DFT results

SrPdAl₃ (I4mm), (100) surface, 13.0 Å slab by PBEsol (remark: doubtful) → D(E) averaged from about 0.2 eV below to about 0.2 eV above E_F 0.524 states/eV per atom
Ni₃AgSn₂Bi (Cm), (010) surface, 10.4 Å slab by LDA → D(E) averaged from about 0.2 eV below to about 0.2 eV above E_F 0.684 states/eV per atom
BaPdZn₂ (R3m), substitutional Ga impurity at the Zn site (GaZn) (site 2 of 2), substitution level 1/16 by r2SCAN+SOC → substitutional energy -0.28 eV
Ti₆WO₁₂ (R3̄) by PBEsol → magnetization M 0.32 μ_B/atom
L12 NbRu₃ (Pm3̄m), substitutional Sc impurity at the Nb site (ScNb), substitution level 1/8 by HSE06 (remark: doubtful: it includes the strain energy of another functional's geometry) → substitutional energy 0.61 eV
In4AlP4Sb (Cm) by PBE0 → calculated largest gap near E_F 0.632 eV, calculated gap between the highest occupied and lowest unoccupied levels 0.632 eV
MgZnPb₆S₈ (P1̄) by r2SCAN (remark: doubtful: it includes the strain energy of another functional's geometry) → formation energy per atom -0.75 eV/atom
HgZn₃S₃Te (P3m1), substitutional P impurity at the Te site (PTe), substitution level 1/4 by r2SCAN (remark: doubtful: the moment doesn't fit the electron count, so bands are partly filled on this k-mesh) → total spin moment m_s of the cell 0.556 Bohr magnetons, highest spin moment of any atom 0.093 Bohr magnetons
CaCu₂Al, slab model of the (112̄0) surface, about 10 Å thick, with tin in place of the outermost aluminum by HSE06 → D(E) averaged from about 0.2 eV below to about 0.2 eV above E_F 0.281 states/eV per atom
Mg₂Cr₂O₇, slab model of the (110) surface, about 15 Å thick, orientation given in the ordered crystal's axes, with selenium in place of the outermost oxygen by PBEsol → electron affinity 5.09 eV
La2PAs (P4/mmm) by OFR2 → D(E) averaged from about 0.2 eV below to about 0.2 eV above E_F 0.062 states/eV per atom
Co₂CuAl₃ (P4/mmm), (110) surface, 8.0 Å slab by r2SCAN → mean nearest-neighbour distance 2.426 angstrom, z_max − z_min of the slab's atomic positions 6.162 angstrom, min. internuclear distance 2.358 angstrom
InAl3P3Sb (R3m), (11-20) surface, 4.1 Å film by PBEsol → calculated E_g (direct) 1.939 eV
ZrRhPdAl (I4̄m2) by AM05 → D(E) averaged from about 0.2 eV below to about 0.2 eV above E_F 0.464 states/eV per atom, Fermi velocity averaged over the Fermi surface 2.410 10⁵ m/s
TiRu₃O₈ (P2/m), neutral Ti vacancy (VTi), 48-atom simulation cell by PBEsol → D(E) averaged from about 0.4 eV below to about 0.4 eV above E_F 0.619 states/eV per atom
CsHO (Pnma), (100) surface, 8.8 Å slab by r2SCAN → ionization potential 3.77 eV